First-principles data

According to Meep, on r²SCAN+U with the gap of HSE06, Ruddlesden–Popper Sr3V2O7 has a wire-grid ER (248 nm) of 26.8 dB and a TM transmittance of the wire grid at 248 nm of 47 %.
According to Meep, on r²SCAN+rVV10, Sb2AsTe (P-3m1) has a wire-grid ER (248 nm) of 16.7 dB and a TM transmittance of the wire grid at 248 nm of 43 %.
At the Meep, on r²SCAN+U with the gap of HSE06 level, LuVO3 (Pnma) shows a wire-grid ER (248 nm) of 4.5 dB and a TM transmittance of the wire grid at 248 nm of 85 %.
At the Meep, on r²SCAN with the gap of VASP's r²SCAN level, Sr2BiRhO6 (strontium bismuth rhodium oxide) (C2/m) (gap: own, wavelength: 248, period: 100, width: 30, height: 150) shows a wire-grid ER (248 nm) of 16.1 dB and a TM transmittance of the wire grid at 248 nm of 47 %.